Formula	Space group	System	Theory	Result
PdCu2Te6	P-31m	-	HSE06	density of states within about 0.2 eV of the Fermi energy 0.387 states/eV per atom
intermetallic MnFePt2Ni4	Pmm2	+0.8% biaxial strain in the (001) plane	BEEF-vdW	density of states within about 0.2 eV of the Fermi energy 0.737 states/eV per atom; spin polarisation in the vicinity of the Fermi level -34.09 %; largest local magnetic moment (spin contribution) 3.459 μB
Ni7Si	P-6m2	-	r2SCAN	density of states within about 0.2 eV of the Fermi energy 1.270 states/eV per atom; spin polarisation in the vicinity of the Fermi level -70.22 %; largest local magnetic moment (spin contribution) 0.786 μB
intermetallic Ir7Pt	Fmm2	+3% uniaxial strain along [001]	optB88-vdW	density of states within about 0.2 eV of the Fermi energy 1.363 states/eV per atom